Simulation summary

1. 6H-Ba3CaRu2O9: r²SCAN and HSE06 (remark: has imaginary modes) static relative permittivity 24.0
2. Ba2RuO2Se2 (C2/m): r²SCAN and HSE06 static relative permittivity 16.6